Calculated properties

| Formula | Symmetry | Theory | Result |
|---|---|---|---|
| Mn₃NiPt₁₂ | P4/mmm, tetragonal | r2SCAN + SOC | orbital moment per Ni atom (M ∥ c) 0.044 μB; μ_orb of Ni (spins ∥ a) 0.048 μB |
| MnZn₅ | Cmmm, orthorhombic | r2SCAN + SOC | μ_orb of Mn (spins ∥ a) 0.013 μB; Mn orbital moment for magnetization along the b axis 0.008 μB |